| formula | space group | system | method | remark | result | experimental value |
|---|---|---|---|---|---|---|
| strontium silicofluoride (SrSiF6) | R-3m | - | r²SCAN | - | r2SCAN (∂p/∂T)_V at 300 K 4.35 MPa/K | - |
| ordered SrMgSb0.5As1.5 | Imm2 | - | r²SCAN+rVV10 | - | mean atomic volume 25.8 Å^3/atom | - |
| CsVWO6 | Ima2 | - | r²SCAN | - | magnetization M 0.00 μB/atom | - |
| LaNiGeH | P4/nmm | - | r²SCAN | - | plasma energy ħω_p (r2SCAN) 4.07 eV; electrical resistivity of a square nanowire 8 nm wide at 300 K (r2SCAN) 47.9 μΩ·cm; phonon-limited resistivity at 77 K from the Ziman formula (r2SCAN) 8.74 μΩ·cm; phonon-limited (1/ρ)(dρ/dT) at T = 300 K from r2SCAN 0.36 % per K; Drude scattering time τ at 300 K 6.4 fs; resistivity anisotropy ρ_max/ρ_min (r2SCAN) 2.17 | - |
| Ge2C | P42/ncm | - | DD-r²SCANH with spin-orbit coupling | - | calculated bandgap energy 1.93 eV | - |
| trigonal diyttrium dioxide sulfide | - | - | r²SCAN+rVV10 | - | magnetization M 0.00 μB/atom | - |
| BaSi8 | P-3m1 | - | GGA-PBEsol | - | fully quasi-harmonic average linear thermal expansivity at 300 K using the PBEsol functional 5.9 ×10⁻⁶ K⁻¹; PBEsol percentage of the other modes' thermal expansion cancelled at 300 K by phonons that stiffen on expansion 7 % | - |
| KBa | P-3m1 | - | r²SCAN | - | cohesive energy (E_coh) 1.39 eV per atom | - |
| ScCd7 | Cmcm | - | r²SCAN | - | density ρ 8.06 g/cm³; ΔE vs. competing phases -8 meV/atom; cohesive energy (E_coh) 1.57 eV per atom; density of states at the Fermi level 0.42 per eV per atom | - |
| scheelite-type sodium rhenate(VII) | - | - | r²SCAN+rVV10 | without LO-TO splitting | highest phonon wavenumber at q = 0 (without LO–TO splitting) 992 cm^-1 | - |
| Li2TlCu2Te3 | P-4m2 | spin polarisation off | r²SCAN | - | mean atomic volume 24.0 Å^3/atom | - |
| CsTa2O5H | I41md | - | a learned potential, harmonic, on a structure that the potential relaxed and DFT didn't | - | lowest zone-center optical phonon frequency (MLIP, imaginary shown as negative) 43 cm^-1; MLIP highest zone-center phonon frequency without the non-analytical correction 1558 cm^-1; minimum phonon frequency over cell-doubling q-points with a machine-learned interatomic potential (negative values denote imaginary frequencies) 31 cm^-1; largest imaginary phonon frequency from a machine-learning potential (given as negative, 0 if none) 0 cm^-1; maximum phonon frequency (machine-learning potential) 1627 cm^-1; first moment of the normalised phonon DOS from a machine-learned potential 413 cm^-1 | - |
| SrYAl2Si2 | P63/mmc | - | r²SCAN | - | density ρ 3.52 g/cm³; ΔE vs. competing phases 29 meV/atom; cohesive energy (E_coh) 4.28 eV per atom; density of states at the Fermi level 0.32 per eV per atom | - |
| Ca2Rh2H5 | P4/mmm | - | isotropic Eliashberg theory in r²SCAN | - | Tc (iso. Eliashberg, r2SCAN) 0.0 K | - |
| WNiIr2 | Cmcm | element: Ni | PBEsol, harmonic | - | DFT-PBEsol per-axis ⟨u²⟩^(1/2) of Ni at T = 298 K 0.062 Å | - |
| ScTiC2 | R-3m | wavelength: 633, thickness: 10 | PBEsol, from the optical spectrum | - | ωp,intra 6.01 eV | - |
| antifluorite dimagnesium germanide | - | - | a fit to the RPA's screening (on r²SCAN's bands) | - | screening wavenumber 1.12 Å⁻¹ | - |
| tungsten tetrabromide oxide (WOBr4) | I4 | - | r²SCAN+rVV10 | - | formation energy per atom -1.00 eV per atom | formation enthalpy -130.1 kcal/mol (298 K) |
| sodium yttrium oxide (NaYO2) | P63/mmc | - | HSE06 | - | formation energy per atom -2.86 eV per atom | - |
| KSn2Br5 | I4/mcm | - | r²SCAN+rVV10 with independent particles and HSE06's gap | - | high-frequency dielectric constant ε∞ in the independent-particle approximation 5.02; Abbe no. 11.4; difference in optical absorption threshold between polarizations 0.39 eV; photovoltaic efficiency limit for an absorber thickness of 500 nm 2.4 %; linear absorption coefficient at a wavelength of 589 nm 0.00 per μm | - |
| NbWO2Cl4 | C2/m | - | r²SCAN+rVV10 | - | density ρ 4.81 g/cm³; ΔE vs. competing phases 10 meV/atom; cohesive energy (E_coh) 5.10 eV per atom; density of states at the Fermi level 0.24 per eV per atom | - |
| La2IrI | R-3m | temperature: 1200 | PET-MAD, by classical dynamics at 300 K | - | linear CTE at 300 K (MD, universal potential) 15.8 ×10⁻⁶ K⁻¹ | - |
| NiPtSi2Se2 | Pm | - | r²SCAN+rVV10 | - | mean atomic volume 16.9 Å^3/atom | - |
| PbBi2S4 | R-3m | - | GGA-PBEsol | - | calculated bandgap energy 0.68 eV | - |